{"compound": "β-Si3N4", "space_group": "P63/m", "system": "Hf on Si's site next to interstitial O, net spin 0 μB at charge 0 and 1 μB at charge -1", "method": "DD-r2SCAN", "remark": "a lower electronic state was found; one charge is never the lowest (negative U); one vibration describes it poorly; such values missed their lab check", "Huang Rhys factor (charge 0, from the geometry of charge -1)": 65, "effective phonon energy (charge 0, along the 0/-1 configuration coordinate) [meV]": 42, "Huang Rhys factor (charge -1, from the geometry of charge 0)": 59, "effective phonon energy (charge -1, along the 0/-1 configuration coordinate) [meV]": 51}
{"compound": "m-hafnium oxide", "system": "silicon atom occupying a hafnium lattice site complexed with an oxygen vacancy (Si_Hf–V_O), 3-coordinate O site, mean O–Hf bond length 2.08 Å, spin-only moments 0 μB (charge 0) and 1 μB (charge -1)", "method": "HISS", "remark": "one vibration describes it poorly; such values missed their lab check", "Huang Rhys factor (charge 0, from the geometry of charge -1)": 23, "effective phonon energy (charge 0, along the 0/-1 configuration coordinate) [meV]": 50, "Huang Rhys factor (charge -1, from the geometry of charge 0)": 57, "effective phonon energy (charge -1, along the 0/-1 configuration coordinate) [meV]": 26}
{"compound": "hexagonal germanium dioxide", "system": "magnesium atom occupying a germanium lattice site (Mg_Ge), net magnetization 0 μB (q = 0), 1 μB (q = -1), metastable geometry for q = 0", "method": "HISS", "remark": "it has rearranged away from the named sites; a lower electronic state was found; one vibration describes it poorly; from an extrapolated curve; such values missed their lab check", "Huang Rhys factor (charge -1, from the geometry of charge 0)": 290}
{"compound": "HZO (HfZrO₄)", "space_group": "Pc", "system": "hafnium vacancy (V_Hf), net magnetization 0 μB (q = -2), 1 μB (q = -3), metastable geometry for q = -3", "method": "HISS", "remark": "a lower electronic state was found; one charge is never the lowest (negative U); one vibration describes it poorly; from an extrapolated curve; such values missed their lab check", "Huang Rhys factor (charge -3, from the geometry of charge -2)": 95}
{"compound": "wurtzite aluminum nitride", "space_group": "P6₃mc", "system": "carbon atom occupying an aluminum lattice site (C_Al), total magnetic moment 0 μB for q = +1 and 1 μB for q = 0", "method": "r²SCAN", "remark": "one vibration describes it poorly; from an extrapolated curve; such values missed their lab check", "Huang Rhys factor (charge 0, from the geometry of charge +1)": 57}
{"compound": "zincblende zinc selenide", "space_group": "F4̄3m", "system": "phosphorus atom occupying a selenium lattice site (P_Se), total magnetic moment 0 μB for q = +1 and 1 μB for q = 0", "method": "r²SCAN", "remark": "one vibration describes it poorly; one charge would lose its carrier to a band; from an extrapolated curve; such values missed their lab check", "Huang Rhys factor (charge +1, from the geometry of charge 0)": 27}
{"compound": "cubic yttrium oxide", "system": "germanium atom occupying an yttrium lattice site (Ge_Y), 6-fold O-coordinated Y site, mean distance 2.28 Å, total magnetic moment 0 μB for q = -1 and 1 μB for q = -2, metastable configuration for q = -1", "method": "HISS", "remark": "one vibration describes it poorly; such values missed their lab check", "Huang Rhys factor (charge -1, from the geometry of charge -2)": 62, "effective phonon energy (charge -1, along the -1/-2 configuration coordinate) [meV]": 22, "effective phonon energy (charge -2, along the -1/-2 configuration coordinate) [meV]": 21}
{"compound": "CaF2", "space_group": "Fm-3m", "system": "interstitial F, net spin 0 μB at charge +1 and 1 μB at charge 0", "method": "DD-r2SCAN", "remark": "the spin is unsure; may be a broken-symmetry spin state; one vibration describes it poorly; from an extrapolated curve; such values missed their lab check", "Huang Rhys factor (charge +1, from the geometry of charge 0)": 92}